Computed values

At the r2SCAN meta-GGA level, a free-standing 1.71 nm thick (0001) film of Ru (No. 194) (thickness: 8 atomic layers, top-side adsorbate: ordered N at 7.9 atoms/nm², temperature: 300 K, transport direction: [11̄00]) (remark: not checked against measurements) shows a ballistic conductance per unit width at E − EF = -0.2 eV of 28.1 G₀/nm, a ballistic conductance per unit width at E − EF = -0.1 eV of 28.5 G₀/nm, a ballistic conductance per unit width at E − EF = +0.1 eV of 29.1 G₀/nm and a ballistic conductance per unit width at E − EF = +0.2 eV of 30.5 G₀/nm.

At the r²SCAN on rescaled PBEsol geometries level, a free-standing 1.81 nm thick (111) film of Pt (No. 225) (8-layer slab at 300 K, current in the [101̄] direction) (remark: not checked against measurements) shows a ballistic conductance per unit width at E − EF = -0.2 eV of 42.4 G₀/nm, a ballistic conductance per unit width at E − EF = -0.1 eV of 44.8 G₀/nm, a ballistic conductance per unit width at E − EF = +0.1 eV of 36.9 G₀/nm and a ballistic conductance per unit width at E − EF = +0.2 eV of 31.2 G₀/nm.

According to PBEsol on rescaled r²SCAN geometries, a free-standing 0.22 nm thick (0001) film of Os (P63/mmc) (1 atomic layer, 300 K, current along [11-20]) (remark: not checked against measurements; the relaxation wasn't fully converged; functionals differ widely on its moments) has a ballistic conductance per unit width of 11.2 G₀/nm, a ballistic conductance normalised to cross-sectional area of 4.02 ×10¹⁵ S/m², a specific ballistic conductance (G/A) divided by its bulk value of 3.38, a ratio of electrical conductivity to that of the bulk for a common constant relaxation time of 3.72 and a ratio of majority-spin to total ballistic conductance of 45 %.

At the PBEsol on rescaled r²SCAN geometries level, a free-standing 2.32 nm thick (100) film of Cu (No. 225) (13-layer slab at 300 K, current in the [011] direction) (remark: not checked against measurements) shows a ballistic conductance per unit width at E − EF = -0.2 eV of 33.7 G₀/nm, a ballistic conductance per unit width at E − EF = -0.1 eV of 34.0 G₀/nm, a ballistic conductance per unit width at E − EF = +0.1 eV of 34.9 G₀/nm and a ballistic conductance per unit width at E − EF = +0.2 eV of 35.7 G₀/nm.